Calculations on the (110) facet of HfZn₈ (space group No. 139) (11.7 Å film) with vdW-DF-C09 yield a density of states within about 0.2 eV of the Fermi level of 0.389 states/eV per atom. With GGA-PBEsol, we obtain for Sc₃CoCu₂ (space group No. 123) a density of states within about 0.2 eV of the Fermi level of 0.712 states/eV per atom, a spin polarisation near the Fermi level of 7.24 %, a shear modulus (Hill average) of 47.04 GPa, a Young's modulus (Hill average) of 123.0 GPa, an elastic constant C11 of 171.0 GPa and an elastic constant C12 of 70.24 GPa.